According to BEEF-vdW, H<sub>i</sub><sup>×</sup> in cubic cesium manganese trichloride (30-atom supercell, referenced to the pure elements) (remark: doubtful: it includes the strain energy of another functional's geometry) has a ΔE<sub>f</sub> of 2.0 eV.
According to PET-MAD-S 1.6 (machine-learned potential), a neutral N interstitial in CaAg2Ga2 (P4/nmm) (30-atom cell, from the pure elements) has a ΔE<sub>f</sub> of 0.4 eV.
At the SevenNet-l3i5 (machine-learned potential) level, V<sub>Ag</sub><sup>×</sup> (6-fold site) in CsAgCl<sub>3</sub> (I4/mmm) (40-atom supercell, referenced to the pure elements) shows a ΔE<sub>f</sub> of 1.5 eV.
According to r²SCAN+D3(BJ), H<sub>i</sub><sup>×</sup> in Pd<sub>7</sub>Cu<sub>3</sub> (C2/m) (30-atom cell, Pd-rich growth conditions) has a ΔE<sub>f</sub> of 0.0 eV.
At the SCAN+rVV10 level, a neutral Cu-on-Mg antisite in MgCuP (F-43m) (24-atom cell, from the pure elements) shows a ΔE<sub>f</sub> of 1.4 eV.
According to r²SCAN+SOC, a neutral Sr vacancy (18-fold site) in SrPt5Sb (P-1) (42-atom cell, from the pure elements) (remark: doubtful: it includes the strain energy of another functional's geometry) has a ΔE<sub>f</sub> of 4.3 eV.
According to BEEF-vdW, V<sub>As</sub><sup>×</sup> (next to 3 Mo and 1 Nb) in MoNbAs<sub>3</sub> (C2/m) (30-atom supercell, referenced to the pure elements) (remark: doubtful: it includes the strain energy of another functional's geometry) has a ΔE<sub>f</sub> of 2.6 eV.
According to PET-OMat-S (machine-learned potential), a neutral Ta-on-Rh antisite in TaRu2Rh (P4/mmm) (32-atom cell, from the pure elements) has a ΔE<sub>f</sub> of 0.8 eV.
According to DFT-PBEsol, a neutral Sc-on-Ag antisite (next to 5 Ag, 3 Sc and 2 Y) in YScAg4 (Cmmm) (36-atom cell, from the pure elements) has a ΔE<sub>f</sub> of 1.2 eV.
According to DFT-PBEsol, a neutral P vacancy (site 1 of 3) in W2P3 (C2/m) (30-atom cell, W-rich) has a ΔE<sub>f</sub> of 2.8 eV.
According to DFT-PBEsol, a neutral W vacancy (site 1 of 3) in W5Mo3 (P4/mmm) (32-atom cell, Mo-rich) has a ΔE<sub>f</sub> of 3.2 eV.
According to optB88-vdW, a neutral Te-on-Se antisite (site 4 of 7) in W3MoSe7Te (Pm) (24-atom cell, from the pure elements) (remark: doubtful: it includes the strain energy of another functional's geometry) has a ΔE<sub>f</sub> of 1.1 eV.